Computed values

DFT (r2SCAN) gives ZnSnPAs [Pmm2] (+1% uniaxial strain along [010]) (remark: without LO-TO splitting) a highest zone-center phonon of 317 cm⁻¹.
PET-MAD-S 1.6 (machine-learned potential) gives orthorhombic CsPbF₂I [Pmmm] (remark: without LO-TO splitting) a highest zone-center phonon of 277 cm⁻¹.
MEAM (force field) predicts that CsCl-type CoAl (+2.25% uniaxial strain along [001], other dimensions held) (remark: without LO-TO splitting) has a highest zone-center phonon of 298 cm⁻¹.
PET-OMAD-S (machine-learned potential) gives hexagonal ZrN [P6₃/mmc] (+0.8% biaxial strain in the (0001) plane) (remark: without LO-TO splitting) a highest zone-center phonon of 631 cm⁻¹.